{"formula": "SiH3/Ni(111)", "xc": "optB88-vdW//rev-vdW-DF2", "remark": "the same calculation in rev-vdW-DF2 missed its lab check", "formation energy (against SiH4(g) and H2(g)) [eV]": -1.51}
{"formula": "NH2 adsorbed on Ru(0001) precovered with 1.3 dmbd per nm²", "case": "1.59 nm² cell, dmbd: 2,3-dimethylbutadiene", "xc": "optB88-vdW//rev-vdW-DF2", "remark": "the same calculation in rev-vdW-DF2 missed its lab check on clean surfaces", "formation energy (against NH3(g) and H2(g)) [eV]": -0.68}